{"formula": "Si(100)-(2×1), with one H on each dimer atom, carrying the product of Mo(MeCp)(CO)2(NO) → Mo(MeCp)(CO)(NO)* + CO", "case": "reaction MoH(MeCp)(CO)(NO)* + H2 → MoH2(CO)(NO)* + MeCpH, A = 1.18 nm² per cell", "xc": "optB88-vdW//r2SCAN+rVV10", "remark": "not checked against measurements", "overall reaction energy, separated reactants to separated products [eV]": 3.12, "ΔE, separated reactants → separated products, annealed surface [eV]": 2.38}
{"formula": "amorphous HfO2 surface with 6.7 OH per nm², after dissociative adsorption Mo(cht)(CO)3 → Mo(cht)(CO)2* + CO", "case": "reaction Mo(cht)(CO)2* + H2 → Mo(cht)(CO)(H2)* + CO (with further changes of bonds), A = 1.19 nm² per cell", "xc": "r2SCAN+rVV10", "remark": "not checked against measurements; one patch of a glass that a learned potential made; the precursor's own reaction is doubtful; the reference surface relaxed to a lower form; the surface rearranged as it relaxed", "energy change of reaction from isolated reactants to adsorbed products [eV]": 1.50}
{"formula": "bare TiN(100)", "case": "reaction [C4H9S]* + SiH3(NSi2H6) → NSi2H6* + [C4H9S]SiH3 at a full inhibitor layer of butanethiol (bound by BuSH → C4H9S* + ½ H2; 5.6 per nm²), less one molecule per cell,, 1.78 nm² cell", "xc": "rev-vdW-DF2//r2SCAN+rVV10", "remark": "not checked against measurements; other bonds change too; the reference layer relaxed to a lower form", "overall reaction energy, separated reactants to separated products [eV]": 1.07}
{"formula": "amorphous-like RuO2 layer on Ru(0001) with 3.8 surface OH per nm² (modelling Ru's native oxide)", "case": "reaction Ru(tmm)(CO)3 → Ru(tmm)(CO)2* + CO (Ru(tmm)(CO)3 = tricarbonyl(trimethylenemethane)ruthenium) at a full inhibitor layer of pyridine (bound by pyridine → pyridine*; 1.9 per nm²), less one molecule per cell,, A = 1.57 nm² per cell", "xc": "optB88-vdW//r2SCAN+rVV10", "remark": "not checked against measurements; its electronic state is in doubt; one patch of a glass that a learned potential made", "overall reaction energy, separated reactants to separated products [eV]": 0.30}
{"formula": "amorphous MoO3 with 4.1 OH per nm² (a model of molybdenum's native oxide)", "case": "reaction O-[C4H12NSi]* + MoCl5 → O-MoCl4* + [C4H12NSi]Cl at a full inhibitor layer of bis(dimethylamino)dimethylsilane (bound by SiMe2(NMe2)2 + H* → SiC4H12N* + C2H7N; 2.0 per nm²), less one molecule per cell,, 1.46 nm² cell", "xc": "r2SCAN+rVV10", "remark": "not checked against measurements; one patch of a glass that a learned potential made", "energy change of reaction from isolated reactants to adsorbed products [eV]": -0.48, "overall reaction energy, separated reactants to separated products [eV]": 0.27}
{"formula": "bare Cu(111)", "case": "reaction Ru(PhEt)(Et-chd) → Ru(Et-chd)* + PhEt* (Ru(PhEt)(Et-chd) = (1-ethyl-1,4-cyclohexadiene)(ethylbenzene)ruthenium) at a full inhibitor layer of aniline (bound by aniline → C6H6N* + ½ H2; 5.4 per nm²), 1.48 nm² cell", "xc": "rev-vdW-DF2//r2SCAN+rVV10", "remark": "not checked against measurements; a surface atom is drawn up, over an unknown barrier", "energy change of reaction from isolated reactants to adsorbed products [eV]": 1.68}
{"formula": "bare ruthenium(0001)", "case": "reaction Rh(acac)3 → C15H20O6Rh* + H* (by C-H scission; Rh(acac)3 = tris(acetylacetonato)rhodium) at a full inhibitor layer of (dimethylamino)trimethylsilane (bound by SiMe3(NMe2) → SiC5H14N* + ½ H2; 1.9 per nm²), less one molecule per cell,, A = 1.57 nm² per cell", "xc": "r2SCAN+rVV10", "remark": "not checked against measurements", "energy change of reaction from isolated reactants to adsorbed products [eV]": -2.51}
{"formula": "a-SiO2 with an OH site density of 4.1 sites/nm²", "case": "reaction O-H* + Cu(dmap)2 → O-Cu(dmap)* + Hdmap (Cu(dmap)2 = bis(1-dimethylamino-2-propoxo)copper) at a full inhibitor layer of (dimethylamino)trimethylsilane (bound by SiMe3(NMe2) + H* → SiC3H9* + C2H7N; 2.8 per nm²), less one molecule per cell,, A = 1.45 nm² per cell", "xc": "HSE06-D3(BJ)//r2SCAN+rVV10", "remark": "not checked against measurements; one patch of a glass that a learned potential made; the slab has a lower form", "overall reaction energy, separated reactants to separated products [eV]": 0.21}
{"formula": "amorphous Al2O3 with a surface F density of 7.2 nm⁻²", "case": "reaction F* + Hf(MeCp)2Me(OMe) → OMe* + Hf(MeCp)2MeF (Hf(MeCp)2Me(OMe) = methoxo(methyl)bis(methylcyclopentadienyl)hafnium), A = 2.22 nm² per cell", "xc": "HSE06-D3(BJ)//r2SCAN+rVV10", "remark": "not checked against measurements; one patch of a glass that a learned potential made; the slab has a lower form", "energy change of reaction from isolated reactants to adsorbed products [eV]": -1.46, "overall reaction energy, separated reactants to separated products [eV]": -0.07, "energy of desorption of the volatile product [eV]": 1.39}
{"formula": "wurtzite-type CoO(0001) surface with a bridging OH coverage of 5.7 nm⁻² (model of the native oxide of Co)", "case": "reaction HfCl4 → HfCl3* + Cl* at a full inhibitor layer of (dimethylamino)trimethylsilane (bound by SiMe3(NMe2) + H* → SiC3H9* + C2H7N; 2.8 per nm²), A = 1.40 nm² per cell", "xc": "HSE06-D3(BJ)//r2SCAN+rVV10", "remark": "not checked against measurements; a product has no bond to the surface, and might desorb; a surface atom is drawn up, over an unknown barrier", "energy change of reaction from isolated reactants to adsorbed products [eV]": -0.43}
{"formula": "OH-terminated 4H-SiC(0001) (one OH per surface Si atom)", "case": "reaction Ru(PhEt)(Et-chd) → Ru(PhEt)* + Et-chd (with further changes of bonds; Ru(PhEt)(Et-chd) = (1-ethyl-1,4-cyclohexadiene)(ethylbenzene)ruthenium), A = 0.98 nm² per cell", "xc": "r2SCAN+rVV10", "remark": "not checked against measurements; on the hexagonally stacked one of this polytype's two terraces; other bonds change too", "overall reaction energy, separated reactants to separated products [eV]": 1.78}
{"formula": "bare cobalt(0001)", "case": "reaction C2H3O2* + H2O → AcOH + OH* at a full inhibitor layer of acetic acid (bound by AcOH → C2H3O2* + ½ H2; 6.8 per nm²), A = 1.47 nm² per cell", "xc": "RPBE//r2SCAN+rVV10", "remark": "r2SCAN+rVV10 missed its lab check on layers' densities and losses; other bonds change too", "overall reaction energy, separated reactants to separated products [eV]": -1.18}
{"formula": "Cu2O(100) with 5.6 bridging OH per nm² (a model of copper's native oxide), carrying the product of O-H* + Ru(dmpd)2 → O-Ru(dmpd)* + Hdmpd", "case": "reaction Ru(dmpd)* + H2 → RuH* + Hdmpd, 1.43 nm² cell", "xc": "r2SCAN+rVV10", "remark": "not checked against measurements; the precursor's own reaction is doubtful; the reference surface relaxed to a lower form", "energy change of reaction from isolated reactants to adsorbed products [eV]": -0.31, "overall reaction energy, separated reactants to separated products [eV]": 2.29, "ΔE, separated reactants → separated products, annealed surface [eV]": 1.71, "energy of desorption of the volatile product [eV]": 2.60}
{"formula": "Si-OH/Ge-H-terminated Si0.5Ge0.5(100), every dimer having OH on its Si and H on its Ge, on alternate sides of the row", "case": "reaction O-H* + MoF6 → O-MoF5* + HF, A = 1.22 nm² per cell", "xc": "rev-vdW-DF2//r2SCAN+rVV10", "remark": "not checked against measurements; one random arrangement of the alloy", "energy change of reaction from isolated reactants to adsorbed products [eV]": -1.20, "overall reaction energy, separated reactants to separated products [eV]": -0.88, "energy of desorption of the volatile product [eV]": 0.32}
{"formula": "bare tungsten(110)", "case": "reaction Mo(C6H6)2 → C12H11Mo* + H* (by C-H scission) at a full inhibitor layer of aniline (bound by aniline → C6H6N* + ½ H2; 2.7 per nm²), less one molecule per cell,, A = 1.48 nm² per cell", "xc": "optB88-vdW//r2SCAN+rVV10", "remark": "not checked against measurements; a spectator ligand has slipped on or left its metal; a structure isn't fully relaxed; other bonds change too", "energy change of reaction from isolated reactants to adsorbed products [eV]": -2.33}
{"formula": "bare rhodium(111)", "case": "reaction MoO2Cl2 → MoO2Cl* + Cl* at a full inhibitor layer of butanethiol (bound by BuSH → C4H9S* + ½ H2; 7.0 per nm²), A = 0.99 nm² per cell", "xc": "optB88-vdW//r2SCAN+rVV10", "remark": "not checked against measurements; a product has no bond to the surface, and might desorb; includes a rearrangement of the surface; its electronic state is in doubt; r2SCAN+rVV10's magnetism here may be an artefact; the inhibitors move aside, over an unknown barrier", "energy change of reaction from isolated reactants to adsorbed products [eV]": -0.21}